Calculated properties

According to rVV10, monoclinic B4N3Sb (C2/m, #12) has a ⟨dNN⟩ (Sb site, 3-fold coordination) of 2.484 Å.
At the DFT-PBE level, monoclinic ordered Si2.5Ge0.5Sb4 (Pm, #6) shows a ⟨dNN⟩ (Sb site, 3-fold coordination) of 2.682 Å.